{"formula": "bare β-Si3N4(0001)", "case": "reaction HfCl4 → HfCl3* + Cl* (dissociative adsorption), 1.50 nm² cell", "xc": "rev-vdW-DF2//r2SCAN+rVV10", "remark": "not checked against measurements; other bonds change too", "ΔE_rxn from the separated reactants to the product [eV]": -5.31}
{"formula": "InGaZnO4 quenched into the amorphous state at 270 K ps⁻¹", "case": "In atom (bonded to 4 O; to 5 O without the defect; 2.45 Å from the defect) at an O vacancy (charge +2; the missing O was bonded to 2 In and 1 Ga; nearest metals Ga at 2.1 Å, In at 2.4 Å, In at 2.8 Å, Ga at 3.5 Å and In at 3.8 Å)", "xc": "HSE06 on r2SCAN geometries", "remark": "such values missed their lab check, which had only other elements; a learned potential made the glass; includes a lasting rearrangement of the glass; the sign means little, as η is near 1", "C_Q(¹¹⁵In) [MHz]": 463}
{"formula": "Si(100)-(2×1) with the dangling bond of each dimer atom saturated by H", "case": "band of the Si-H stretch of SiH bonded to three Si (one mode per cell) at the reacting site after the step Si-H* + SiMe3Cl → Si-SiMe3* + HCl, 1.2 nm² cell", "xc": "PBEsol", "remark": "not checked against measurements; the product may have lower forms", "IR intensity per cell with the field normal to the surface [km/mol]": 9.6}
{"formula": "fluorite-type NbH2", "sg": "Fm-3m", "xc": "r2SCAN", "lattice constant a [Å]": 4.547, "expt.": "a = 4.55 Å (CaF2 type)"}